| crystal | symmetry | theory | site moments (V) [μB] | site moments (Pt) [μB] |
|---|---|---|---|---|
| VNi3Pt | Cm | r²SCAN | -0.23 | 0.10 |